Simulation summary

We ran harmonic transition-state theory on r²SCAN+rVV10//rev-vdW-DF2 on the reaction CH3C(CH)OH* → CH2C(CH)OH* + H* on Ru(10-15) (remark: the same calculation in rev-vdW-DF2 missed its lab check on barriers) and found that its log10 of the rate constant of the forward reaction in s⁻¹ at 200 °C is 9.8, its log10 of the rate constant of the forward reaction in s⁻¹ at 300 °C is 10.3, its log10 of the rate constant of the forward reaction in s⁻¹ at 400 °C is 10.6 and its log₁₀(k_−1/s⁻¹), reverse step, per site with θ = 1 for each reacting adsorbate, T = 300 °C is 5.7.
When the reaction Al(C2H5)2* + NiCl2* → Al(C2H5)2Cl* + NiCl* on the Al/Ni-terminated NiAl(110) surface is calculated with harmonic transition-state theory on r²SCAN+rVV10//rev-vdW-DF2 (remark: the same calculation in rev-vdW-DF2 missed its lab check on barriers; the saddle is only one stage's, and another may be higher; DFT didn't follow the whole path), the log10 of the forward reaction rate per site in s⁻¹ at unit coverages and 200 °C is 7.5, the log10 of the forward reaction rate per site in s⁻¹ at unit coverages and 300 °C is 8.2, the log10 of the forward reaction rate per site in s⁻¹ at unit coverages and 400 °C is 8.7 and the log₁₀(k_−1/s⁻¹), reverse step, per site with θ = 1 for each reacting adsorbate, T = 300 °C is 9.4.
When the reaction Ni(dmap)2* + H* → Ni(dmap)* + Hdmap* on Ni/Si-terminated NiSi(111) (Hdmap: 1-dimethylamino-2-propanol, dmap: 1-dimethylamino-2-propoxide) is calculated with harmonic transition-state theory on r²SCAN+rVV10//rev-vdW-DF2 (remark: the same calculation in rev-vdW-DF2 missed its lab check on barriers; the saddle is only one stage's, and another may be higher; DFT didn't follow the whole path), the log10 of the forward reaction rate per site in s⁻¹ at unit coverages and 200 °C is -1.6, the log10 of the forward reaction rate per site in s⁻¹ at unit coverages and 300 °C is 1.1, the log10 of the forward reaction rate per site in s⁻¹ at unit coverages and 400 °C is 2.9 and the log₁₀(k_−1/s⁻¹), reverse step, per site with θ = 1 for each reacting adsorbate, T = 300 °C is -13.4.
We ran harmonic transition-state theory on rev-vdW-DF2 on the dissociation of adsorbed ZnBr into adsorbed Zn and Br on Mo(110) (remark: this method missed its lab check on barriers) and found that its log10 of the rate constant of the forward reaction in s⁻¹ at 200 °C is 11.9, its log10 of the rate constant of the forward reaction in s⁻¹ at 300 °C is 12.0, its log10 of the rate constant of the forward reaction in s⁻¹ at 400 °C is 12.0 and its log₁₀(k_−1/s⁻¹), reverse step, per site with θ = 1 for each reacting adsorbate, T = 300 °C is 6.8.
When the bond scission of adsorbed CH3CH2CH2CH2 that gives CH3CH2CH2CH* and H* on tungsten (110) is calculated with harmonic transition-state theory on rev-vdW-DF2 (remark: this method missed its lab check on barriers), the log10 of the rate constant of the forward reaction in s⁻¹ at 200 °C is 9.8, the log10 of the rate constant of the forward reaction in s⁻¹ at 300 °C is 10.4, the log10 of the rate constant of the forward reaction in s⁻¹ at 400 °C is 10.9 and the log₁₀(k_−1/s⁻¹), reverse step, per site with θ = 1 for each reacting adsorbate, T = 300 °C is 4.7.
We ran harmonic transition-state theory on rev-vdW-DF2 on N(CH3)2* → CH3NCH2* + H* on Al/Rh-terminated RhAl(110) (remark: this method missed its lab check on barriers) and found that its log10 of the rate constant of the forward reaction in s⁻¹ at 200 °C is 7.7, its log10 of the rate constant of the forward reaction in s⁻¹ at 300 °C is 8.6, its log10 of the rate constant of the forward reaction in s⁻¹ at 400 °C is 9.3 and its log₁₀(k_−1/s⁻¹), reverse step, per site with θ = 1 for each reacting adsorbate, T = 300 °C is 7.1.
We ran harmonic transition-state theory on optB88-vdW//rev-vdW-DF2 on breakdown of CH3NH2 already adsorbed on rhodium (111) into CH3* and NH2* (remark: the same calculation in rev-vdW-DF2 missed its lab check on barriers) and found that its log10 of the rate constant of the forward reaction in s⁻¹ at 200 °C is -7.7, its log10 of the rate constant of the forward reaction in s⁻¹ at 300 °C is -4.0, its log10 of the rate constant of the forward reaction in s⁻¹ at 400 °C is -1.5, its log₁₀(k_−1/s⁻¹), reverse step, per site with θ = 1 for each reacting adsorbate, T = 300 °C is -2.7 and its common logarithm of the reaction probability per molecule striking the surface from the gas at 300 °C is -9.4.
We ran harmonic transition-state theory on r²SCAN+rVV10//rev-vdW-DF2 on the Langmuir–Hinshelwood step SiCl* + H* → HCl* + Si* on Si-terminated CoSi2(111) (remark: the same calculation in rev-vdW-DF2 missed its lab check on barriers) and found that its log10 of the forward reaction rate per site in s⁻¹ at unit coverages and 200 °C is -9.7, its log10 of the forward reaction rate per site in s⁻¹ at unit coverages and 300 °C is -5.6, its log10 of the forward reaction rate per site in s⁻¹ at unit coverages and 400 °C is -2.6 and its log₁₀(k_−1/s⁻¹), reverse step, per site with θ = 1 for each reacting adsorbate, T = 300 °C is 8.0.
We ran harmonic transition-state theory on RPBE//rev-vdW-DF2 on the reaction N2O* → N2* + O* on Co(0001) (remark: the reactant is unbound in this method, so this means little) and found that its log10 of the rate constant of the forward reaction in s⁻¹ at 200 °C is 11.8, its log10 of the rate constant of the forward reaction in s⁻¹ at 300 °C is 12.0 and its log10 of the rate constant of the forward reaction in s⁻¹ at 400 °C is 12.0.
When the reaction Ta(CH3)(NH)Cl2* + H* → Ta(NH)Cl2* + CH4* on N-terminated ε-TaN(10-11) is calculated with harmonic transition-state theory on RPBE//rev-vdW-DF2 (remark: the barrier may be far too high, as the path may not begin at the reactant's lowest pose), the log10 of the forward reaction rate per site in s⁻¹ at unit coverages and 200 °C is -3.0, the log10 of the forward reaction rate per site in s⁻¹ at unit coverages and 300 °C is -0.2, the log10 of the forward reaction rate per site in s⁻¹ at unit coverages and 400 °C is 1.8 and the log₁₀(k_−1/s⁻¹), reverse step, per site with θ = 1 for each reacting adsorbate, T = 300 °C is 0.8.
When the reaction Al(CH3CH(CH2)CH3)3F* + TaF4* → Al(CH3CH(CH2)CH3)2F* + Ta(CH3CH(CH2)CH3)F4* on Al-terminated Al3Ta(110) is calculated with harmonic transition-state theory on RPBE//rev-vdW-DF2 (remark: the barrier may be too low, as DFT didn't follow the whole path), the log10 of the forward reaction rate per site in s⁻¹ at unit coverages and 200 °C is -4.3, the log10 of the forward reaction rate per site in s⁻¹ at unit coverages and 300 °C is -1.5, the log10 of the forward reaction rate per site in s⁻¹ at unit coverages and 400 °C is 0.6 and the log₁₀(k_−1/s⁻¹), reverse step, per site with θ = 1 for each reacting adsorbate, T = 300 °C is 0.1.
We ran harmonic transition-state theory on rev-vdW-DF2 on the reaction Mo(NH2)(Cp)* → Mo(NH2)* + (Cp)* on Mo/N-terminated β-Mo2N(001) (remark: this method missed its lab check on barriers; DFT didn't follow the whole path) and found that its log10 of the rate constant of the forward reaction in s⁻¹ at 200 °C is -1.9, its log10 of the rate constant of the forward reaction in s⁻¹ at 300 °C is 0.8, its log10 of the rate constant of the forward reaction in s⁻¹ at 400 °C is 2.6 and its log₁₀(k_−1/s⁻¹), reverse step, per site with θ = 1 for each reacting adsorbate, T = 300 °C is 7.7.
We ran harmonic transition-state theory on optB88-vdW//rev-vdW-DF2 on the reaction Ni(EtCp)2* → Ni(EtCp)* + (EtCp)* on Si-terminated NiSi2(111) (remark: the same calculation in rev-vdW-DF2 missed its lab check on barriers; the path may rise further; only an estimate, as no saddle converged) and found that its log10 of the rate constant of the forward reaction in s⁻¹ at 200 °C is 6.1, its log10 of the rate constant of the forward reaction in s⁻¹ at 300 °C is 7.3, its log10 of the rate constant of the forward reaction in s⁻¹ at 400 °C is 8.3, its log₁₀(k_−1/s⁻¹), reverse step, per site with θ = 1 for each reacting adsorbate, T = 300 °C is -9.4 and its common logarithm of the reaction probability per molecule striking the surface from the gas at 300 °C is 0.0.
When the formation of CH3C(O)CHC(CH2)O* and H* from acac* on the Ni(111) slab (acac: acetylacetonate) is calculated with harmonic transition-state theory on RPBE//rev-vdW-DF2, the log10 of the rate constant of the forward reaction in s⁻¹ at 200 °C is 7.9, the log10 of the rate constant of the forward reaction in s⁻¹ at 300 °C is 8.9, the log10 of the rate constant of the forward reaction in s⁻¹ at 400 °C is 9.7 and the log₁₀(k_−1/s⁻¹), reverse step, per site with θ = 1 for each reacting adsorbate, T = 300 °C is 8.4.
We ran harmonic transition-state theory on rev-vdW-DF2 on the bond scission of adsorbed CH2OH that gives CHOH* and H* on iridium (111) (remark: this method missed its lab check on barriers) and found that its log10 of the rate constant of the forward reaction in s⁻¹ at 200 °C is 9.5, its log10 of the rate constant of the forward reaction in s⁻¹ at 300 °C is 10.1, its log10 of the rate constant of the forward reaction in s⁻¹ at 400 °C is 10.5 and its log₁₀(k_−1/s⁻¹), reverse step, per site with θ = 1 for each reacting adsorbate, T = 300 °C is 5.3.
When the reaction CH2CCH* → CH2CC* + H* on Cu(111) is calculated with harmonic transition-state theory on rev-vdW-DF2 (remark: this method missed its lab check on barriers), the log10 of the rate constant of the forward reaction in s⁻¹ at 200 °C is -0.7, the log10 of the rate constant of the forward reaction in s⁻¹ at 300 °C is 1.7, the log10 of the rate constant of the forward reaction in s⁻¹ at 400 °C is 3.4 and the log₁₀(k_−1/s⁻¹), reverse step, per site with θ = 1 for each reacting adsorbate, T = 300 °C is 4.9.
We ran harmonic transition-state theory on optB88-vdW//rev-vdW-DF2 on the reaction SiH3* → SiH2* + H* on Si-terminated tetragonal MoSi2(112) (remark: the same calculation in rev-vdW-DF2 missed its lab check on barriers; the saddle has no imaginary mode on a rigid slab) and found that its log10 of the rate constant of the forward reaction in s⁻¹ at 200 °C is 7.5, its log10 of the rate constant of the forward reaction in s⁻¹ at 300 °C is 8.2, its log10 of the rate constant of the forward reaction in s⁻¹ at 400 °C is 8.7 and its log₁₀(k_−1/s⁻¹), reverse step, per site with θ = 1 for each reacting adsorbate, T = 300 °C is 6.6.
We ran harmonic transition-state theory on RPBE//rev-vdW-DF2 on the splitting of SiI2CH3* into CH3* and SiI2* on the C54-TiSi2(111) surface with silicon as the outermost layer and found that its log10 of the rate constant of the forward reaction in s⁻¹ at 200 °C is 2.8, its log10 of the rate constant of the forward reaction in s⁻¹ at 300 °C is 4.5, its log10 of the rate constant of the forward reaction in s⁻¹ at 400 °C is 5.8 and its log₁₀(k_−1/s⁻¹), reverse step, per site with θ = 1 for each reacting adsorbate, T = 300 °C is 7.2.
When CH3C(CH)N* → CH3CCH* + N* on Co/Si-terminated CoSi(100) is calculated with harmonic transition-state theory on optB88-vdW//rev-vdW-DF2 (remark: the same calculation in rev-vdW-DF2 missed its lab check on barriers), the log10 of the rate constant of the forward reaction in s⁻¹ at 200 °C is -1.8, the log10 of the rate constant of the forward reaction in s⁻¹ at 300 °C is 0.8, the log10 of the rate constant of the forward reaction in s⁻¹ at 400 °C is 2.7 and the log₁₀(k_−1/s⁻¹), reverse step, per site with θ = 1 for each reacting adsorbate, T = 300 °C is 6.0.
When the reaction cyclo[CH(SiCl2)CHCHCHCH]* → (Cp)* + SiCl2* on Si-terminated TaSi2(10-12) is calculated with harmonic transition-state theory on optB88-vdW//rev-vdW-DF2 (remark: the same calculation in rev-vdW-DF2 missed its lab check on barriers; no saddle was found on the path), the log10 of the rate constant of the forward reaction in s⁻¹ at 200 °C is 5.7, the log10 of the rate constant of the forward reaction in s⁻¹ at 300 °C is 7.3, the log10 of the rate constant of the forward reaction in s⁻¹ at 400 °C is 8.5 and the log₁₀(k_−1/s⁻¹), reverse step, per site with θ = 1 for each reacting adsorbate, T = 300 °C is 9.1.
When the reaction Cu(C2H5)* + H* → Cu* + C2H6* on Al-terminated θ-CuAl2(001) is calculated with harmonic transition-state theory on r²SCAN+rVV10//rev-vdW-DF2 (remark: the same calculation in rev-vdW-DF2 missed its lab check on barriers; a lower minimum lies just before the saddle), the log10 of the forward reaction rate per site in s⁻¹ at unit coverages and 200 °C is 6.8, the log10 of the forward reaction rate per site in s⁻¹ at unit coverages and 300 °C is 7.8 and the log10 of the forward reaction rate per site in s⁻¹ at unit coverages and 400 °C is 8.6.
We ran harmonic transition-state theory on RPBE//rev-vdW-DF2 on the reaction C6H6* → CHCHCHCHCHCH* on Al-terminated γ-TiAl(110) (remark: the reactant is unbound in this method, so this means little) and found that its log10 of the rate constant of the forward reaction in s⁻¹ at 200 °C is -10.8, its log10 of the rate constant of the forward reaction in s⁻¹ at 300 °C is -7.1 and its log10 of the rate constant of the forward reaction in s⁻¹ at 400 °C is -4.4.